Computed values

Ru6PtNi2 [P-3m1]
functional: r2SCAN meta-GGA
lattice parameter along the a axis: 2.667 angstrom
lattice parameter c: 19.32 angstrom
crystallographic density Dx: 12.82 g/cc
mean NN distance: 2.598 angstrom
shortest bond length from Ru to its first coordination sphere: 2.581 angstrom
first-shell Ru bond distance (max.): 2.801 angstrom

B5N3As2 [Cm]
functional: r2SCAN meta-GGA
lattice parameter along the a axis: 9.554 angstrom
lattice parameter b: 2.907 angstrom
lattice parameter c: 7.165 angstrom
crystallographic density Dx: 4.703 g/cc
mean NN distance: 1.676 angstrom
lattice angle β of the conventional cell: 119.2 °

Fe₃Co₂Pt₄Ni₃ [#10]
functional: DFT (PBEsol)
lattice parameter along the a axis: 5.211 angstrom
lattice parameter b: 3.652 angstrom
lattice parameter c: 8.140 angstrom
crystallographic density Dx: 13.89 g/cc
mean NN distance: 2.542 angstrom
lattice angle β of the conventional cell: 106.6 °

Au6CdPb [Pmm2]
functional: DFT (PBEsol)
remark: doubtful
lattice parameter along the a axis: 4.764 angstrom

Ti₅Te₄ [#87]
functional: r2SCAN meta-GGA
lattice parameter along the a axis: 10.20 angstrom
lattice parameter c: 3.757 angstrom
crystallographic density Dx: 6.374 g/cc
mean NN distance: 2.797 angstrom
shortest bond length from Ti to its first coordination sphere: 2.784 angstrom
first-shell Ti bond distance (max.): 2.942 angstrom
measured: a = 10.164, c = 3.772 Å (tetragonal)

LaBiO₄ [#15], under uniaxial strain of +1% in the [010] direction
functional: HSE06 hybrid DFT
lattice parameter along the a axis: 7.423 angstrom
lattice parameter b: 11.70 angstrom
lattice parameter c: 5.299 angstrom
crystallographic density Dx: 7.709 g/cc
mean NN distance: 2.098 angstrom
shortest bond length from Bi to its first coordination sphere: 2.018 angstrom

InBi [P-6m2], -2% uniaxial strain along [0001]
functional: r2SCAN meta-GGA
lattice parameter along the a axis: 3.422 angstrom
crystallographic density Dx: 9.106 g/cc
mean NN distance: 3.422 angstrom
shortest bond length from In to its first coordination sphere: 3.422 angstrom
first-shell In bond distance (max.): 3.519 angstrom
average transverse strain: 0.764 %

Pb₂MgSe₃ [#71], under biaxial strain of +1% in the (001) plane
functional: HSE06 hybrid DFT
lattice parameter along the a axis: 4.185 angstrom
lattice parameter b: 6.099 angstrom
lattice parameter c: 12.62 angstrom
crystallographic density Dx: 6.967 g/cc
mean NN distance: 2.875 angstrom
shortest bond length from Se to its first coordination sphere: 2.775 angstrom

Fe4Pt5Ni [P4/mmm], at 1.5 GPa
functional: r2SCAN meta-GGA
lattice parameter along the a axis: 2.721 angstrom
lattice parameter c: 18.46 angstrom
crystallographic density Dx: 15.28 g/cc
mean NN distance: 2.662 angstrom
shortest bond length from Pt to its first coordination sphere: 2.635 angstrom
first-shell Pt bond distance (max.): 2.721 angstrom

Sc₂SnGeSb₂Te₈ [#6]
functional: r2SCAN+rVV10
lattice parameter along the a axis: 7.360 angstrom
lattice parameter b: 4.243 angstrom
lattice parameter c: 13.98 angstrom
crystallographic density Dx: 5.969 g/cc
mean NN distance: 2.933 angstrom
lattice angle β of the conventional cell: 100.1 °

MnAu₈Cu₂ [#12], under biaxial strain of -0.75% in the (100) plane
functional: DFT (PBEsol)
lattice parameter along the a axis: 14.28 angstrom
lattice parameter b: 4.007 angstrom
lattice parameter c: 6.334 angstrom
crystallographic density Dx: 16.84 g/cc
mean NN distance: 2.723 angstrom
shortest bond length from Au to its first coordination sphere: 2.676 angstrom

Hf₄ZrRh [#123], under uniaxial strain of -1% in the [001] direction
functional: r2SCAN meta-GGA
lattice parameter along the a axis: 3.234 angstrom
lattice parameter c: 11.81 angstrom
crystallographic density Dx: 12.21 g/cc
mean NN distance: 2.958 angstrom
shortest bond length from Rh to its first coordination sphere: 2.805 angstrom
first-shell Rh bond distance (max.): 2.805 angstrom